formula	space group	system	theory	stored elastic energy at 15% elongation [meV per atom]	stored elastic energy at 17.5% elongation [meV per atom]
tungsten	Im-3m	ordered alloy with yttrium at a site fraction x = 1/16 on the tungsten sublattice, neutral W15Y supercell, space group Pm-3m, uniaxial tension along [100], transverse stresses relaxed	r2SCAN meta-GGA	277.7	341.8